According to r2SCAN meta-GGA, an extra O atom in amorphous Cu50Ta50 (in one cell, at the most stable site, with nearby atoms Ta 2.12, Ta 2.15, Ta 2.17, Ta 2.24, Ta 2.25, Ta 2.31 Å away, without zero-point energy) (remark: not checked against measurements; a learned potential made the glass) has a solution energy E_sol at the lowest-energy site (per atom, referenced to triplet O2 gas) of -4.16 eV. At the PBEsol on rescaled r²SCAN geometries level, an extra Ar atom in amorphous Ti35Si22N43 (mean over cells, without zero-point energy) (remark: not checked against measurements; a most stable site has a host atom moved to another place, and a lower one may have been missed; a learned potential made the glass) shows an E_sol per atom at the most stable site, Ar gas reference of 1.87 eV. At the RPBE on rescaled r²SCAN geometries level, an additional S atom in a-TiN (one cell, most favorable site, Ti–2.43/2.46/2.47/2.48/2.52/2.59 Å, ZPE neglected) (remark: not checked against measurements; a site's energy may be too low, if the glass itself settled; a most stable site has a host atom moved to another place, and a lower one may have been missed; a learned potential made the glass) shows a solution energy E_sol at the lowest-energy site (per atom, referenced to triplet S2 gas) of -2.29 eV. According to PBEsol on rescaled r²SCAN geometries, an additional O atom in a-Ti42Si8N50 (in one cell, at the most stable site, with nearby atoms Si 1.67, Ti 2.08, Ti 2.23 Å away, without zero-point energy) (remark: not checked against measurements; the glass itself settled at a site, which makes this unsure; a most stable site has a host atom moved to another place, and a lower one may have been missed; a learned potential made the glass) has a solution energy E_sol at the lowest-energy site (per atom, referenced to triplet O2 gas) of -4.84 eV. According to RPBE on rescaled r²SCAN geometries, an additional S atom in a-WSi2 (in one cell, at the most stable site, with nearby atoms Si 2.19, Si 2.36, Si 2.36, W 2.47 Å away, without zero-point energy) (remark: not checked against measurements; a most stable site has a host atom moved to another place, and a lower one may have been missed; a learned potential made the glass) has a solution energy E_sol at the lowest-energy site (per atom, referenced to triplet S2 gas) of -0.64 eV. At the PBEsol on rescaled r²SCAN geometries level, an additional O atom in a-Ta50Si20N30 (not ZPE-corrected, lowest-energy site of one cell, surrounding Ta atoms at 2.06, 2.16, 2.16 and 2.17 Å) (remark: not checked against measurements; a most stable site has a host atom moved to another place, and a lower one may have been missed; a learned potential made the glass) shows a solution energy E_sol at the lowest-energy site (per atom, referenced to triplet O2 gas) of -4.00 eV. According to PBEsol on rescaled r²SCAN geometries, an additional F atom in a-Ta75Si25 (not ZPE-corrected, lowest-energy site of one cell, surrounding Ta atoms at 2.06, 2.18, 2.21 and 2.25 Å) (remark: not checked against measurements; a most stable site has a host atom moved to another place, and a lower one may have been missed; a learned potential made the glass) has an energy of solution per solute atom at the most favorable site with respect to gas-phase F2 of -2.40 eV. According to r2SCAN meta-GGA, an additional C atom in a-Ta4N (one cell, most favorable site, Ta–2.16/2.18/2.19/2.22/2.25/2.28 Å, ZPE neglected) (remark: not checked against measurements; a cell of the glass isn't fully settled; a most stable site has a host atom moved to another place, and a lower one may have been missed; a learned potential made the glass) has a dissolution energy at the most stable site, per atom, with diamond as reference of -1.62 eV. According to r2SCAN meta-GGA, an additional C atom in a-TiN (one model cell, minimum-energy site, neighbouring Ti atoms at 2.00, 2.11, 2.12, 2.16 and 2.51 Å, no ZPE) (remark: not checked against measurements; a site's energy may be too low, if the glass itself settled; a most stable site has a host atom moved to another place, and a lower one may have been missed; a learned potential made the glass) has a dissolution energy at the most stable site, per atom, with diamond as reference of -0.65 eV. According to RPBE on rescaled r²SCAN geometries, an extra F atom in amorphous W64B20N16 (mean over cells, without zero-point energy) (remark: not checked against measurements; a most stable site has a host atom moved to another place, and a lower one may have been missed; a site's energy may be too low, if the glass itself settled; a cell of the glass isn't fully settled; a learned potential made the glass) has an energy of solution per solute atom at the most favorable site with respect to gas-phase F2 of -1.92 eV. At the RPBE on rescaled r²SCAN geometries level, an extra Br atom in amorphous Ru50Ta50 (in one cell, at the most stable site, with nearby atoms Ru 2.43, Ru 2.49, Ta 2.50, Ru 2.63, Ta 2.65, Ta 2.72, Ta 3.20 Å away, without zero-point energy) (remark: not checked against measurements; a most stable site has a host atom moved to another place, and a lower one may have been missed; a learned potential made the glass) shows an energy of solution per solute atom at the most favorable site with respect to gas-phase Br2 of 1.90 eV. According to r2SCAN meta-GGA, an additional C atom in a-W36Si14N50 (in one cell, at the most stable site, with nearby atoms Si 1.88, W 2.07, W 2.16, W 2.16, W 2.26 Å away, without zero-point energy) (remark: not checked against measurements; a cell of the glass isn't fully settled; a most stable site has a host atom moved to another place, and a lower one may have been missed; a learned potential made the glass) has a dissolution energy at the most stable site, per atom, with diamond as reference of -0.35 eV. According to PBEsol on rescaled r²SCAN geometries, an additional Cl atom in a-Ru72B28 (one model cell, minimum-energy site, neighbouring Ru atoms at 2.24, 2.27, 2.30, 2.39 and 2.68 Å, no ZPE) (remark: not checked against measurements; a most stable site has a host atom moved to another place, and a lower one may have been missed; a learned potential made the glass) has an energy of solution per solute atom at the most favorable site with respect to gas-phase Cl2 of 1.48 eV. At the r2SCAN meta-GGA level, an additional S atom in a-Ti42Si8N50 (in one cell, at the most stable site, with nearby atoms Si 2.19, Ti 2.31, Ti 2.56 Å away, without zero-point energy) (remark: not checked against measurements; a cell of the glass isn't fully settled; a most stable site has a host atom moved to another place, and a lower one may have been missed; a learned potential made the glass) shows a solution energy E_sol at the lowest-energy site (per atom, referenced to triplet S2 gas) of -2.66 eV. At the PBEsol on rescaled r²SCAN geometries level, an additional He atom in a-MoN (in one cell, at the most stable site, with nearby atoms N 2.21, N 2.28, N 2.30, N 2.36, N 2.41, N 2.46, Mo 2.60, Mo 2.65, Mo 2.74, Mo 2.79, Mo 2.82, Mo 2.85, Mo 3.04 Å away, without zero-point energy) (remark: not checked against measurements; a learned potential made the glass) shows an E_sol per atom at the most stable site, He gas reference of 1.00 eV. At the r2SCAN meta-GGA level, an extra C atom in amorphous Ti47N33O20 (in one cell, at the most stable site, with nearby atoms Ti 2.04, Ti 2.11, Ti 2.12, Ti 2.18, Ti 2.21, Ti 2.24 Å away, without zero-point energy) (remark: not checked against measurements; a most stable site has a host atom moved to another place, and a lower one may have been missed; a learned potential made the glass) shows a dissolution energy at the most stable site, per atom, with diamond as reference of -1.18 eV. At the RPBE on rescaled r²SCAN geometries level, an additional He atom in a-Ti35Al15N50 (in one cell, at the most stable site, with nearby atoms N 2.40, N 2.44, N 2.47, Al 2.51, N 2.64, Al 2.73, N 2.73, Al 2.86, Ti 2.92, Ti 2.94, Ti 2.97, Ti 2.98, Ti 3.17, Ti 3.47, Ti 3.69 Å away, without zero-point energy) (remark: not checked against measurements; the glass itself settled at a site, which makes this unsure; a learned potential made the glass) shows an E_sol per atom at the most stable site, He gas reference of 0.77 eV. According to PBEsol on rescaled r²SCAN geometries, an additional N atom in a-Ru72B28 (one model cell, minimum-energy site, neighbouring Ru atoms at 1.98, 1.99, 2.02, 2.03 and 2.05 Å, no ZPE) (remark: not checked against measurements; a most stable site has a host atom moved to another place, and a lower one may have been missed; a learned potential made the glass) has an energy of solution per solute atom at the most favorable site with respect to gas-phase N2 of -0.02 eV. At the PBEsol on rescaled r²SCAN geometries level, an additional Cl atom in a-Ta50C25N25 (in one cell, at the most stable site, with nearby atoms Ta 2.40, Ta 2.44, C 2.56, Ta 2.63, C 2.75 Å away, without zero-point energy) (remark: not checked against measurements; the glass itself settled at a site, which makes this unsure; a most stable site has a host atom moved to another place, and a lower one may have been missed; a learned potential made the glass) shows an energy of solution per solute atom at the most favorable site with respect to gas-phase Cl2 of -1.14 eV. According to RPBE on rescaled r²SCAN geometries, an additional N atom in a-Ta50C25N25 (one model cell, minimum-energy site, neighbouring Ta atoms at 2.00, 2.11, 2.24, 2.35 and 2.37 Å, no ZPE) (remark: not checked against measurements; a most stable site has a host atom moved to another place, and a lower one may have been missed; a learned potential made the glass) has an energy of solution per solute atom at the most favorable site with respect to gas-phase N2 of -1.12 eV. At the RPBE on rescaled r²SCAN geometries level, an additional H atom in a-Ta50C25N25 (before zero-point correction, for one supercell, atom in its lowest-energy position 1.91 Å, 2.01 Å and 2.02 Å from three nearby Ta atoms) (remark: not checked against measurements; a learned potential made the glass) shows an energy of solution per solute atom at the most favorable site with respect to gas-phase H2 of -0.37 eV. According to r2SCAN meta-GGA, an additional F atom in a-WSi2 (before zero-point correction, for one supercell, atom in its lowest-energy position 1.65 Å, 2.71 Å and 2.72 Å from three nearby Si atoms) (remark: not checked against measurements; a most stable site has a host atom moved to another place, and a lower one may have been missed; a learned potential made the glass) has an energy of solution per solute atom at the most favorable site with respect to gas-phase F2 of -3.45 eV. According to RPBE on rescaled r²SCAN geometries, an additional Cl atom in a-Ru37Ta37N26 (in one cell, at the most stable site, with nearby atoms Ru 2.40, Ta 2.47, Ru 2.55, Ta 2.76, Ta 2.86, Ta 3.07, Ta 3.13 Å away, without zero-point energy) (remark: not checked against measurements; a most stable site has a host atom moved to another place, and a lower one may have been missed; a learned potential made the glass) has an energy of solution per solute atom at the most favorable site with respect to gas-phase Cl2 of 0.94 eV. At the PBEsol on rescaled r²SCAN geometries level, an extra Cl atom in amorphous Ru80P20 (mean over cells, without zero-point energy) (remark: not checked against measurements; a most stable site has a host atom moved to another place, and a lower one may have been missed; a site's energy may be too low, if the glass itself settled; a learned potential made the glass) shows an energy of solution per solute atom at the most favorable site with respect to gas-phase Cl2 of 1.45 eV.